Compound & Case & Functional & Remark & Result \\
\hline
Al(CH2CHCH2)I adsorbed on Al-terminated NiAl(100) & - & rev-vdW-DF2 & - & work function change on adsorption (one adsorbate per 1.0 nm²) 0.08 eV; highest harmonic wavenumber of the adsorbate 2937 cm-1 \\
Al(C2H5)3* on Al-terminated Al3Ti(110) precovered by C2H5* at 5.0 nm⁻² & supercell area of 1.4 nm² & rev-vdW-DF2 & it may split as it lands & work function change on adsorption 0.15 eV; highest harmonic wavenumber of the adsorbate 2990 cm-1 \\